First-principles data

* gaseous HfCl(NH3)⁻, triplet, anion of: amminechlorohafnium: B2GP-PLYP-D3(BJ)//ωB97X-D3(BJ) (remark: the singlet is spin-contaminated, so the true gap is probably about twice this; a ground state's spin is unsure; more diffuse functions might bind the anion more) electronic energy difference (singlet minus triplet) 0.03 eV
* In-Ga-Zn oxide (amorphous, 2:3:1 metal atomic ratio), O atom (bonded to 1 In, 1 Ga and 1 Zn; 3.53 Å from the defect) at an O vacancy holding two H (charge +2; as one H on metal and a hydroxyl; the missing O was bonded to 2 In, 1 Ga and 1 Zn; nearest metals Ga at 1.8 Å, In at 2.2 Å, Zn at 2.5 Å, In at 2.5 Å and In at 3.6 Å): r2SCAN (remark: such values missed their lab check; a learned potential made the glass) ¹⁷O quadrupole coupling constant (C_Q) 5.24 MHz, quadrupolar asymmetry parameter η_Q 0.70
* pair of neutral Ni and Cs atoms in vacuum, μ < 0 if Cs is δ−, lowest-energy electronic solution found: scalar-relativistic r2SCAN permanent dipole moment (PDM) at R = 0.3 Å -1.06 D, permanent dipole moment (PDM) at R = 0.35 Å 0.80 D, permanent dipole moment (PDM) at R = 0.4 Å -0.75 D, permanent dipole moment (PDM) at R = 0.45 Å -0.14 D, permanent dipole moment (PDM) at R = 0.5 Å -0.34 D, permanent dipole moment (PDM) at R = 0.6 Å -1.36 D
* pair of neutral F and Mn atoms in vacuum, collision: head-on, energy: CM frame, electronic state: lowest found: scalar-relativistic ωB97M-V (remark: not checked against measurements) internuclear separation at closest approach for E = 1 eV 1.338 Å, internuclear separation at closest approach for E = 3 eV 1.287 Å, internuclear separation at closest approach for E = 10 eV 1.173 Å, internuclear separation at closest approach for E = 30 eV 0.998 Å, internuclear separation at closest approach for E = 100 eV 0.755 Å, internuclear separation at closest approach for E = 300 eV 0.565 Å
* otherwise clean silicon (001)-(2×1) surface, reaction Si2H5* → SiH(SiH3)* + H* (decomposition of an adsorbed fragment; the group's H moves to a surface Si atom that is two bonds from its site, and its Si atom bonds to a surface Si atom that is two bonds from its site) at the two atoms of one dimer (Si-Si2H5 and Si-H), periodic surface cell, 2.36 nm²: r2SCAN+rVV10 (remark: not checked against measurements; a bare dimer is flat rather than buckled in some state; other bonds change too) reaction energy (negative = exothermic) -0.66 eV
* H_i near the a-ZrO2/a-Al2O3 interface, amorphous Al2O3 layer, 0.6 Å away from interface 1, bonded to 1 oxygen when the charge is +1 and to 2 zirconium when it is -1: r2SCAN (remark: one site in one model; a metastable level in HSE06; the same calculation in HSE06 missed its lab check) thermodynamic transition level ε(0/-1) relative to the valence band maximum of amorphous ZrO2 1.48 eV
* a free-standing (101) film of 8 cation layers cut from polar orthorhombic (Pca21) ZrO2, polar axis c, at +3% biaxial strain, bare: r2SCAN+rVV10 (remark: not checked against measurements; it may have no barrier to the lower form; only metastable; the k-mesh can miss a band edge) E_vac − E_CBM(bulk) at the positive polar face 1.58 eV, depth of the bulk conduction band minimum below the vacuum level of the negative polar face 2.47 eV
* reaction MoF* → Mo* + F* on Mo/N-terminated β-Mo2N(001): harmonic transition-state theory on rev-vdW-DF2 (remark: this method missed its lab check on barriers) log10 of the forward rate constant in s⁻¹ at 200 °C 1.1, log10 of the forward rate constant in s⁻¹ at 300 °C 3.1, log10 of the forward rate constant in s⁻¹ at 400 °C 4.5, base-10 logarithm of the per-site reverse rate constant in s⁻¹ at 300 °C and unit coverages 9.4
* gaseous AlH(tBu)⁺, cation of: (tert-butyl)hydridoaluminium: ωB97M-V//ωB97X-D3(BJ) ground state multiplicity M 1
* In_Sn defect in a free-standing 1T-SnSe2 monolayer: HSE06 (remark: such values missed their lab check) charge-state transition level (+1/-1) referenced to the VBM 0.64 eV, charge-state transition level (+1/-1) under the CBM 0.88 eV, absolute (+1/-1) transition level (vacuum level = 0) -5.94 eV
* bare, unpassivated NiSi(010) (space group No. 62, Pnma setting, b shortest), C atom (in C5CrO5; bonded to O and Cr; one of 4 alike) of reacted Cr(CO)6 (split into C5CrO5 (on Ni and Si) and CO (on Ni)), 0.89 nm⁻² coverage: r2SCAN on r2SCAN+rVV10 geometries (remark: the thin slab distorts; the surface is metastable, as it has a lower form; other products may be lower) Bader charge on C in the ground state 0.85 e, Q_Bader of C (final state, incl. core-hole charge) 0.21 e, number of electrons gained by the adsorbate on core-hole formation from Bader analysis, which overestimates the charge transfer 0.88, range of initial-state C 1s core-level shifts among like atoms (max − min) 0.32 eV
* Al(CH3)Br2(ads) → AlBr2(ads) + CH3(ads) on Mo(321): optB88-vdW//rev-vdW-DF2 (remark: the same calculation in rev-vdW-DF2 missed its lab check; only an estimate, as no saddle converged; a reactant or product has no intact minimum) TS energy vs. gas-phase reactant -1.76 eV